First-principles data

Task: estimate the DFT-r2SCAN result for an In atom (bonded to 6 O; 2.58 Å from the defect) at interstitial H (charge -1; as a hydroxyl; nearest metals In at 2.4 Å, In at 2.6 Å, In at 2.7 Å, In at 2.8 Å and Ga at 3.1 Å) in amorphous In-Ga oxide (In:Ga = 2:1) (remark: not checked against measurements; a learned potential made the glass; metals trap two of the electrons, and in HSE06 such forms are almost never as stable as charge +1; without the cell's charged background, about 0.2 eV higher per unit of positive charge; with the core hole its sign may differ).
Answer: initial-state In 1s core-level binding energy shift relative to the In average in the defect-free film 0.48 eV and In 1s binding energy shift without final-state effects, relative to the same atom in the absence of the defect 0.50 eV

Task: estimate the PBE0-D3(BJ)/SMD//B3LYP-D4 result for NH<sub>3</sub>-assisted water attack on Si(SiH<sub>3</sub>)<sub>3</sub>–Cl (molecular model of halogen-etched silicon) with Si–Cl bond rupture in aqueous solution (with 3 extra explicit water molecules and 1 M etchant, via an associative route) (remark: this method missed its lab check; the change with temperature is unreliable; rough, as its top isn't a saddle).
Answer: log10 of the Eyring rate constant per bond (s⁻¹) at 80 °C and 1 M etchant 6.6

Q: What does LAK + Boltzmann transport give for bcc W(110) with an ordered adlayer of one H atom per primitive surface cell (primitive surface cell) (remark: the same calculation in r2SCAN missed its lab check; the layer's order was imposed; the layer has no moiré or disorder to scatter from)?
A: The 1 - p (0 for a specular surface) is 0.034, the excess resistivity × film thickness per surface, thick-film limit, mean over current directions is 0.56 μΩ cm nm, the Δρ·d per surface, thick-film limit, I ∥ [001] is 0.41 μΩ cm nm and the Δρ·d per surface, thick-film limit, I ∥ [1-10] is 0.71 μΩ cm nm.

Q: What does DFT-HSE06 give for a C vacancy adjacent to As substituting for Si (V<sub>C</sub>–As<sub>Si</sub>) in 4H-carborundum (hexagonal Si site plus cubic (k) C site, M(q = 0) = 1 μ_B, M(q = -1) = 0 μ_B)?
A: The (0/-) thermodynamic transition level above the valence band edge is 2.40 eV and the (0/-) thermodynamic transition level below the conduction band edge is 0.74 eV.